formula, space group, theory, result
KS₂Y, R3̄m, r²SCAN+rVV10, ε(0) 10.6
Cl₃GeH, P6₃, rev-vdW-DF2, crystal density 2.33 g/cc; formation energy with respect to competing phases 30 meV/atom